## hexagonal CdS in No. 186, +1.5% axial strain along [0001] at fixed cross-section
MACE-MPA-0 (machine-learned potential) results
strain energy per atom: 1.552 meV/atom
uniaxial tensile stress (negative in compression): 1.250 GPa

## Zr2VRu3Si3 in Amm2, +2% biaxial strain in the (001) plane, other dimensions held
SevenNet-0 (machine-learned potential) results
strain energy per atom: 13.58 meV/atom
average in-plane stress (tensile positive): 6.797 GPa

## rhombohedral SnIn5 in No. 155, (0001) in-plane biaxial strain of +2%
PBE+SOC results
remark: doubtful
strain energy per atom: 2.260 meV/atom

## tetragonal Al2Ru in No. 139, uniaxial strain ∥ [100]: +1%
SCAN results
strain energy per atom: 1.145 meV/atom
uniaxial tensile stress (negative in compression): 2.693 GPa

## rhombohedral B2NP in No. 160, (11-20) in-plane biaxial strain of -0.8%
PBEsol results
strain energy per atom: 2.155 meV/atom
average in-plane stress (tensile positive): -4.785 GPa

## wurtzite AlN, uniaxial strain ∥ [0001]: +0.8%
PET-OMat-S (machine-learned potential) results
strain energy per atom: 0.672 meV/atom
uniaxial tensile stress (negative in compression): 2.630 GPa

## monoclinic Sb4S2TeSeI4 in No. 6, shear strain of +2.4% between the [010] and [100] directions
PET-MAD-S 1.6+D3(BJ) (machine-learned potential) results
strain energy per atom: 0.362 meV/atom
shear stress: 0.161 GPa

## rhombohedral SnHfZnMgO6 in No. 146, uniaxial strain ∥ [0001]: +2.4%
PET-MAD-S 1.6 (machine-learned potential) results
strain energy per atom: 4.105 meV/atom
uniaxial tensile stress (negative in compression): 4.851 GPa

## VCrCl6, sheet, -1% uniaxial strain in its plane, at right angles to a shortest lattice vector
PBEsol results
remark: doubtful: the cells may differ in a second way, such as a distortion that only some of them made, so their differences needn't come from the stated change
strain energy per atom: -0.334 meV/atom
in-plane uniaxial stress (+ tensile, − compressive): -0.195 N/m

## CdHgZn2S4 in P3m1, +2% biaxial strain in the (0001) plane
Stillinger-Weber (force field) results
strain energy per atom: 7.863 meV/atom
average in-plane stress (tensile positive): 2.745 GPa

## orthorhombic HgCdSeTe in No. 25, -3% (001) biaxial strain, out-of-plane dimension fixed
Stillinger-Weber (force field) results
strain energy per atom: 18.12 meV/atom
average in-plane stress (tensile positive): -3.274 GPa

## In3GaTe2Se2 in P3m1, +1.6% biaxial strain in the (0001) plane
PET-OMAD-S+D3(BJ) (machine-learned potential) results
strain energy per atom: 3.385 meV/atom
average in-plane stress (tensile positive): 1.114 GPa

## tetragonal Si2CGe in No. 122, +1.5% (100) biaxial strain, out-of-plane dimension fixed
PET-OMat-S (machine-learned potential) results
strain energy per atom: 6.109 meV/atom
average in-plane stress (tensile positive): 4.185 GPa

## Pb2GeSi5 in Cmm2, +1.6% uniaxial strain along [001], other dimensions held
PET-OMat-S (machine-learned potential) results
strain energy per atom: 1.486 meV/atom
uniaxial tensile stress (negative in compression): 1.215 GPa

## Ru5Ir in P-6m2, +0.8% uniaxial strain along [1-100]
MACE-MPA-0 (machine-learned potential) results
strain energy per atom: 1.616 meV/atom
uniaxial tensile stress (negative in compression): 4.605 GPa

## monoclinic NbTaO5 in No. 6, uniaxial strain ∥ [100]: -0.75%
PBE results
strain energy per atom: 0.636 meV/atom
uniaxial tensile stress (negative in compression): -1.723 GPa

## monoclinic AlAgPt2Mo12 in No. 10, (010) in-plane biaxial strain of -2%
MACE-MPA-0 (machine-learned potential) results
strain energy per atom: 19.38 meV/atom
average in-plane stress (tensile positive): -10.33 GPa

## monoclinic PdNi3Si4 in No. 6, uniaxial strain ∥ [010]: -1.2%
GFN1-xTB (tight binding) results
remark: doubtful: it relaxed to a cell whose proportions differ from the given one's by over 8%
strain energy per atom: 0.464 meV/atom
uniaxial tensile stress (negative in compression): -0.752 GPa

## orthorhombic CoFeLu2C2 in No. 47, +2.4% (100) biaxial strain, out-of-plane dimension fixed
PET-OMat-S (machine-learned potential) results
strain energy per atom: 17.02 meV/atom
average in-plane stress (tensile positive): 7.472 GPa

## cubic TiSrO3, -4.5% axial strain along [111] at fixed cross-section
r2SCAN results
strain energy per atom: 29.73 meV/atom
uniaxial tensile stress (negative in compression): -17.89 GPa

## trigonal Cu2SSe in No. 156, uniaxial strain ∥ [0001]: +1.5%
MACE-MPA-0 (machine-learned potential) results
strain energy per atom: 1.393 meV/atom
uniaxial tensile stress (negative in compression): 1.581 GPa

## rhombohedral CuAl in No. 166, (0001) in-plane biaxial strain of -1%
EAM (force field) results
strain energy per atom: 2.879 meV/atom
average in-plane stress (tensile positive): -3.631 GPa

## wurtzite ZnS in P63mc, +3% uniaxial strain along [1-100]
Stillinger-Weber (force field) results
strain energy per atom: 3.237 meV/atom
uniaxial tensile stress (negative in compression): 1.848 GPa

## orthorhombic ZnHgCdSe3 in No. 44, uniaxial strain ∥ [100]: -0.75%
PBEsol results
strain energy per atom: 0.261 meV/atom
uniaxial tensile stress (negative in compression): -0.388 GPa